| compound | system | method | remark | ionic polarisation using formal charges [μC/cm2] |
|---|---|---|---|---|
| perovskite SrZrO₃ with 2 Sc substituting for Zr and 1 O vacancy per 8 formula units | lowest arrangement found, stress-free, space group Pm, pseudocubic axes a ≤ b ≤ c | PBEsol | not checked against measurements; the cell is polar, so this may be a frozen ferroelectric's response; includes local shifts around the defects | 2.3 |
| perovskite SrHfO₃ with 1 W substituting for Hf and 1 Sr vacancy per 8 formula units | lowest arrangement found, stress-free, space group P1, pseudocubic axes a ≤ b ≤ c | r2SCAN+rVV10 | not checked against measurements; the cell is polar, so this may be a frozen ferroelectric's response; includes local shifts around the defects | 5.4 |
| La/Li-substituted BaZrO₃ in the perovskite structure (1 Ba-site La and 1 Ba-site Li per 8 f.u.) | lowest arrangement found, stress-free, space group Pm, pseudocubic axes a ≤ b ≤ c | LDA | not checked against measurements; the cell is polar, so this may be a frozen ferroelectric's response; includes local shifts around the defects | 8.6 |
| rutile cell of 16 TiO₂ formula units with substitution of 1 V for Ti and 1 N for O | lowest arrangement found, stress-free, space group Cm, the ideal rutile cell's axes a ≤ b | LDA | not checked against measurements; the cell is polar, so this may be a frozen ferroelectric's response; undoped rutile TiO2 comes out much too soft; includes local shifts around the defects | 11.5 |
| NaCl-type BaO with 2 Ca substituted for Ba per 16 formula units | one quasi-random cell, stress-free, space group Fmmm, pseudocubic axes a ≤ b ≤ c | r2SCAN+rVV10 | not checked against measurements; functionals disagree on whether it's polar; its symmetry isn't settled; includes local shifts around the defects | 0.0 |
| TiO₂ in the rutile structure with Ti partially replaced by Sc and W (2 and 1, respectively, in 16 formula units) | lowest arrangement found, stress-free, space group Cm, the ideal rutile cell's axes a ≤ b | LDA | not checked against measurements; the rutile cell can't hold a distortion that may lower it; functionals disagree on how polar it is; the cell is polar, so this may be a frozen ferroelectric's response; undoped rutile TiO2 comes out much too soft; includes local shifts around the defects | 4.1 |
| TiO₂ in the rutile structure with Ti partially replaced by Gd and Ta (1 and 1, respectively, in 16 formula units) | lowest arrangement found, stress-free, space group Cm, the ideal rutile cell's axes a ≤ b | LDA | not checked against measurements; the rutile cell can't hold a distortion that may lower it; functionals disagree on how polar it is; the cell is polar, so this may be a frozen ferroelectric's response; undoped rutile TiO2 comes out much too soft; includes local shifts around the defects | 6.6 |
| superlattice built from repeated rutile TiO₂/SnO₂ (101) bilayers | 3 and 1 cation planes in turn, stress-free, space group Pc, the ideal rutile cell's axes | PBEsol | not checked against measurements; the rutile cell can't hold a distortion that may lower it; functionals disagree on whether it's polar; the cell is polar, so this may be a frozen ferroelectric's response; undoped rutile TiO2 comes out much too soft | 3.6 |
| rutile TiO2 with 1 Sr for Ti and 2 Ta for Ti in 16 formula units | lowest arrangement found, stress-free, space group P1, the ideal rutile cell's axes a ≤ b | PBEsol | not checked against measurements; the rutile cell can't hold a distortion that may lower it; the cell is polar, so this may be a frozen ferroelectric's response; undoped rutile TiO2 comes out much too soft; includes local shifts around the defects | 15.9 |
| rutile cell of 16 TiO₂ formula units with substitution of 1 Sc for Ti and 1 Cl for O | lowest arrangement found, stress-free, space group Cm, the ideal rutile cell's axes a ≤ b | LDA | not checked against measurements; the rutile cell can't hold a distortion that may lower it; the cell is polar, so this may be a frozen ferroelectric's response; undoped rutile TiO2 comes out much too soft; includes local shifts around the defects | 17.0 |
| H-doped perovskite SrZrO₃ (2 interstitial H, 1 Sr-site vacancy in 8 formula units) | lowest arrangement found, stress-free, space group Pm, pseudocubic axes a ≤ b ≤ c | LDA | not checked against measurements; the cell is polar, so this may be a frozen ferroelectric's response; includes local shifts around the defects | 7.9 |
| anatase TiO2 with 1 In for Ti and 1 Sb for Ti in 16 formula units | lowest arrangement found, stress-free, space group P1, the ideal anatase cell's axes a ≤ b | PBEsol | not checked against measurements; functionals disagree on whether it's polar; the cell is polar, so this may be a frozen ferroelectric's response; includes local shifts around the defects | 1.6 |
| lanthanum- and chlorine-doped TiO₂ anatase (1 La in place of titanium and 1 Cl in place of oxygen in 16 formula units) | lowest arrangement found, stress-free, space group P1, the ideal anatase cell's axes a ≤ b | r2SCAN+rVV10 | not checked against measurements; the cell is polar, so this may be a frozen ferroelectric's response; includes local shifts around the defects | 11.6 |
| perovskite SrZrO₃ with 2 Na substituting for Sr and 1 O vacancy per 8 formula units | lowest arrangement found, stress-free, space group Pm, pseudocubic axes a ≤ b ≤ c | r2SCAN+rVV10 | not checked against measurements; the cell is polar, so this may be a frozen ferroelectric's response; includes local shifts around the defects | 5.9 |
| perovskite SrTiO3 with 4 Ba for Sr and 4 Zr for Ti in 8 formula units | one quasi-random cell, stress-free, space group P1, pseudocubic axes a ≤ b ≤ c | LDA | not checked against measurements; the cell is polar, so this may be a frozen ferroelectric's response; omits the quantum motion that keeps real SrTiO3 non-polar; includes local shifts around the defects | 12.5 |
| perovskite SrZrO₃:K with 2 K on Sr sites and 1 O vacancy in a 8-formula-unit supercell | lowest arrangement found, stress-free, space group Pm, pseudocubic axes a ≤ b ≤ c | PBEsol | not checked against measurements; the cell is polar, so this may be a frozen ferroelectric's response; includes local shifts around the defects | 3.4 |